Calculations on the (20-21) surface of LaPtSn in P-62m with DFT (r2SCAN) yield a surface energy per unit area of 1.0 J/m2.

With r²SCAN+rVV10, we obtain for Hf$_{2}$O(11$\bar{2}$1) surface in #162 a surface energy per unit area of 2.1 J/m2.

Calculations on Sc$_{2}$Ni$_{2}$In(111) surface in #127 (no spin) with DFT (r2SCAN) yield a surface energy per unit area of 1.5 J/m2.

With r²SCAN+rVV10, we obtain for AgGa$_{15}$Ge$_{4}$Sb$_{8}$Te$_{4}$(10$\bar{1}$) surface in #8 a surface energy per unit area of 0.7 J/m2.

With DFT (r2SCAN), we obtain for the (110) surface of Sc12Cu5In in Immm a surface energy per unit area of 1.4 J/m2.

Calculations on Y$_{6}$Bi$_{5}$Te(10$\bar{1}$) surface in #12 with r²SCAN+rVV10 yield a surface energy per unit area of 0.7 J/m2.

With r²SCAN+U+rVV10, we obtain for K$_{3}$V$_{3}$O$_{8}$(01$\bar{1}$2) surface in #164 a surface energy per unit area of 0.6 J/m2.

With DFT (r2SCAN), we obtain for the (111) surface of CdTi2O5 in Cmcm a surface energy per unit area of 0.9 J/m2.

With DFT (r2SCAN), we obtain for Ti$_{6}$ON$_{2}$(111) surface in #58 a surface energy per unit area of 2.5 J/m2.

With DFT (r2SCAN), we obtain for La$_{3}$AuO(201) surface in #62 a surface energy per unit area of 0.9 J/m2.

With DFT (r2SCAN), we obtain for Ca$_{4}$PtO$_{6}$(12$\bar{3}$2) surface in #167 a surface energy per unit area of 1.3 J/m2.

With DFT (r2SCAN), we obtain for the (310) surface of Zn2BeO3 in Cmc21 a surface energy per unit area of 1.2 J/m2.